rev-vdW-DF2 run on OH on clean Au(111), coverage 0.86 per nm², intact (remark: the real surface's reconstruction is left out) finished: d_min(O_ads-Au_surf) = 2.30 Å